Crystal; Space group; Theory; Computed energy band gap [eV]
HfWZr2S8; C2/m; hybrid DFT (HSE06); 0.00
pyrochlore Lu2Zr2O7; Fd-3m; RPBE; 2.43